Computed values

When BaCoO₂H [P4/mmm] is calculated with DFT-PBEsol, the formation enthalpy is -1.43 eV/atom.

When Hf3ZrNi4Ga2Sb2 [C2] (+2.4% uniaxial strain along [001]) is calculated with DFT-HSE06, the unit-cell edge length a is 8.499 angstrom, the unit cell dimension b is 11.83 angstrom, the lattice parameter c is 6.097 angstrom, the mass density is 9.677 g/cm^3, the nearest-neighbor distance averaged over all atoms is 2.555 angstrom and the shortest Sb nearest-neighbour distance is 2.572 angstrom.

We ran DFT-HSE06 on Cd₃Pb₅O₈ [Cm] (same cell size and shape as Sr₃Pb₅O₈) and found that its calculated energy gap is 2.32 eV.

When Pb₅TaSb₃O₁₅ [P3m1] is calculated with MACE-MPA-0 (machine-learned potential) (remark: without LO-TO splitting), the highest Γ-point phonon frequency is 788 cm-1.